Crystal, System, Method, Remark, Result
interstitial O in amorphous In-Ga oxide (In:Ga = 2:1), "at a site where it rests at charge 0 as a peroxide ion, with O bonded to In at 2.18 Å, In at 2.23 Å, In at 2.26 Å, and O bonded to In at 2.17 Å, In at 2.43 Å, In at 2.56 Å", DFT-r2SCAN, "a learned potential made the glass; not checked against measurements, and a related check on crystals missed; a single hole may be bound too weakly; one site in one model; a lower form of another sort isn't counted", (-1/-2) double acceptor level below the conduction band 1.29 eV; (-1/-2) double acceptor level above the valence band 0.26 eV
O-vacancy defect in an a-In-Sn-O film composition of In:Sn = 5:1 (atomic), "5 sites averaged, 2 In and 1 Sn around the O site", DFT-HSE06, "a learned potential made the glass; not checked against measurements; the RPA puts such levels lower in energy; some of its traps are shallow in r2SCAN, and may ionise in a larger cell; leaves out sites that trap nothing; at some sites another trap is over 1 eV lower", (+2/0) transition level below the conduction band -0.66 eV
hydrogen interstitial (H_i) in a-In-Sn-Zn-O with In:Sn:Zn = 4:1:1, "150-atom cell, configuration 3", DFT-HSE06, a learned potential made the glass; not checked against measurements; the RPA puts such levels lower in energy, "depth of the (+1/-1) level below the conduction band edge with each charge state at its most stable site and only the hydride counted at -1 -1.42 eV; (+1/-1) charge transition level below the conduction band minimum, between the most stable site of each charge state -1.11 eV"
interstitial H in amorphous In-Si-O with an In/Si atomic ratio of 14/1, "152-atom cell, configuration 2", DFT-r2SCAN, a learned potential made the glass; not checked against measurements; the RPA puts such levels lower in energy, depth of the (+1/-1) level below the conduction band edge with each charge state at its most stable site and only the hydride counted at -1 -1.43 eV
interstitial H in amorphous In-Sn-Zn oxide (In:Sn:Zn = 1:1:1), mean over samples, HISS, a learned potential made the glass; not checked against measurements, depth of the (+1/-1) level below the conduction band edge with each charge state at its most stable site and only the hydride counted at -1 -0.90 eV
interstitial H in amorphous In-Ti-O with an In/Ti atomic ratio of 5/1, mean across sites, DFT-r2SCAN, "a learned potential made the glass; not checked against measurements; the RPA puts such levels lower in energy; single trapped electrons weren't searched, and may be lower in hybrids", level depth EC − ε(+1/-1) with charge -1 limited to the hydride form -1.03 eV
interstitial H in amorphous In-Hf-O with an In/Hf atomic ratio of 5/1, "155-atom cell, configuration 3", DFT-r2SCAN, a learned potential made the glass; not checked against measurements; the RPA puts such levels lower in energy, "depth of the (+1/-1) level below the conduction band edge with each charge state at its most stable site and only the hydride counted at -1 -1.00 eV; (+1/-1) charge transition level below the conduction band minimum, between the most stable site of each charge state -0.90 eV"
substitutional F on the O site in amorphous Ga-Zn-O (Ga:Zn = 5:1), "at the oxygen site whose three bonds to gallium measured 1.84, 1.88 and 1.90 Å before defect formation", DFT-HSE06, a learned potential made the glass; not checked against measurements; one site in one model; includes a lasting rearrangement of the glass, (+1/-1) transition level below the conduction band -0.03 eV
oxygen interstitial (O_i) in a-In-Ga-Zn-O with In:Ga:Zn = 2:1:1, "at a site where it rests at charge 0 as a peroxide ion, with O bonded to In at 2.18 Å, Ga at 2.19 Å, In at 2.24 Å, and O bonded to In at 2.11 Å", DFT-r2SCAN, "a learned potential made the glass; not checked against measurements, and a related check on crystals missed; a single hole may be bound too weakly; one site in one model; a lower form of another sort isn't counted", (0/-1) acceptor level below the conduction band 0.20 eV; (-1/-2) double acceptor level below the conduction band 1.12 eV; (0/-1) acceptor level above the valence band 1.05 eV; (-1/-2) double acceptor level above the valence band 0.13 eV
O_i in a-InGaZnO4 (quench rate 270 K/ps), "at a site where it rests at charge 0 as a peroxide ion, with O bonded to Zn at 2.00 Å, In at 2.09 Å, and O bonded to In at 2.12 Å, Zn at 2.27 Å, Zn at 2.32 Å", HSE06 (relaxed in HSE06), "a learned potential made the glass; not checked against measurements, and a related check on crystals missed; the RPA puts such levels lower in energy; one site in one model; includes a lasting rearrangement of the glass", (0/-2) transition level below the conduction band 1.31 eV
singly H-occupied O vacancy in amorphous In2O3 (150-atom supercells), mean across sites, DD-PBE0, "a learned potential made the glass; not checked against measurements; leaves out sites that trap nothing, so probably too deep for the whole film; some of its traps are shallow in r2SCAN, and may ionise in a larger cell", (+1/-1) transition level below the conduction band -1.10 eV; EC − ε(+1/-1) after any downhill hop in each charge state -1.24 eV
Cs adatom on free-standing monolayer h-BN, -, rev-vdW-DF2, the electrons may not be bound; the conduction band edge is a weakly bound state; such values missed their lab check, (+1/0) donor level below the conduction band 1.75 eV